At the r2SCAN level, Ta3ZrLaO11 (C2) shows an enthalpy of formation of -3.40 eV/atom. At the r2SCAN level, a (100)-oriented face-centered cubic rhodium metal surface shows a vacuum work function of 5.10 eV. As measured, it has a work function of 5.3 eV (single crystal, (100) face, recommended from several methods). At the r2SCAN+rVV10 level, ordered CuAlSe1.5S0.5 (C2) shows an enthalpy of formation of -0.79 eV/atom. According to the RPA on a reaction (on r2SCAN's orbitals), FeCo4 (I4/m) (reaction: uptake_S) has an energy released on reaction with solid S (RPA) of 0.97 eV per S atom. According to r2SCAN, MgAg2GeTe4 (I-42m) has a modulus of rigidity of 14 GPa and an elastic modulus of 37 GPa. According to r2SCAN, Ir6FeMn5 (Cmmm) has an enthalpy of formation of -0.41 eV/atom. At the r2SCAN level, wolframite-type ScTaO4 (P2/c) shows a volume per atom of 11.6 Å3/atom. At the HSE06 level, BeCsAsO4 (Pna21) shows a calculated Eg^dir of 6.16 eV.